Simulation summary

| Formula | Space group | Case | Theory | Remark | Result |
|---|---|---|---|---|---|
| NiCo3Si4 | R3 | - | DFT-LDA | doubtful: it includes the strain energy of another functional's geometry | enthalpy of formation -0.72 eV per atom |
| ScSe | P6_3/mmc | - | HSE06 hybrid DFT | doubtful: it includes the strain energy of another functional's geometry | enthalpy of formation -1.76 eV per atom |
| W2Al2S5O3 | Imm2 | - | HSE06 hybrid DFT | doubtful: the cell and its end members may not have kept one structure | enthalpy of mixing ΔH_mix from the Cmmm end members WAlO4 and WAlS4 61.76 meV atom⁻¹ |
| BaCo2Sn2 | I4/mmm | on the lattice of BaIr2Sn2 | DFT (PBEsol) | - | lowest zone-center optical phonon frequency (negative if imaginary) 58.10 cm-1 |
| Cu2Te2S | C2/m | -3% biaxial strain in the (001) plane | vdW-DF-cx | - | volume 22.1 Å³ per atom |
| AgZnGaS3 | Cm | - | optB88-vdW | doubtful | mh* (harmonic average over directions) 1.114 m0 |
| NaAg3Li2Sb2 | P3m1 | - | r2SCAN+D3(BJ) | - | near-Fermi-level density of states (DOS, window half-width ≈ 0.4 eV) 0.057 states/eV per atom |
| Na3In2GaO6 | C2/m | on the lattice of Ag3In2GaO6 | DFT (PBEsol) | - | lowest zone-center optical phonon frequency (negative if imaginary) -143.1 cm-1 |
| YScCu2Ga2 | P-3m1 | - | HSE06 hybrid DFT | - | enthalpy of formation -0.58 eV per atom |
| wurtzite InN | P63mc | -4.5% biaxial strain in the (10-10) plane, other dimensions held | PET-OMAD-S (machine-learned potential) | - | strain energy 63.97 meV atom⁻¹; mean in-plane stress σ∥ (positive = tensile) -16.11 GPa |
| Ba4MnZn3Ge4 | I-42m | - | r2SCAN meta-GGA | - | near-Fermi-level density of states (DOS, window half-width ≈ 0.4 eV) 0.187 states/eV per atom; spin polarization near EF 13.50 %; maximum atom-resolved spin moment 4.201 μB |
| Si4GeSn3 | P2 | - | HSE06 hybrid DFT | doubtful | calculated bandgap 0.28 eV |
| Hf3Si2 | P4/mbm | -2% biaxial strain in the (110) plane | DFT (PBEsol) | - | lowest zone-center optical phonon frequency (negative if imaginary) 101.1 cm-1 |
| Y3AuNiCuAl3 | P-6 | - | MS0 | - | volume 19.3 Å³ per atom |
| FePb2 | I4/mcm | - | PET-OMat-S (machine-learned potential) | - | incompressibility 48 GPa |
| La2Ni3Ga | P-6m2 | - | HSE06 hybrid DFT | doubtful: it includes the strain energy of another functional's geometry | enthalpy of formation -0.39 eV per atom |